Calculated properties

Au monomer at an A step (square microfacet) on Rh(111) by transition-state theory on r2SCAN+rVV10 with PBEsol's prefactor (remark: this method missed its lab check on barriers; the slab's magnetism may be an artefact) → downhill hop rate across the step edge, per path, 25 °C 1e+07 s⁻¹, downhill hop rate across the step edge, per path, 100 °C 1.1e+08 s⁻¹, downhill hop rate across the step edge, per path, 250 °C 1.5e+09 s⁻¹, downhill hop rate across the step edge, per path, 400 °C 6.7e+09 s⁻¹